Simulation summary

GGA-PBE gives gallium scandium aluminum oxide (GaScAl$_{2}$O$_{6}$) in R3, No. 146 (+1.6% (11$\bar{2}$0) biaxial strain) an E$_{strain}$ of 5.028 meV atom⁻¹ and a mean in-plane normal stress in the tension-positive convention of 5.265 GPa.
rSCAN gives Cu2ScGaO4 in P-3m1 (remark: doubtful) a direction-averaged hole mass m$_{h}$ (harmonic mean) of 1.296 m0.